Simulation summary

Formula; Functional; Remark; Formation energy of substitutional W on the Ir site (referenced to the elemental solids) [eV]
W in place of one Ir atom 4.4 Å below the Ir(111) surface; rev-vdW-DF2; this method missed its lab check on pure metals; -1.28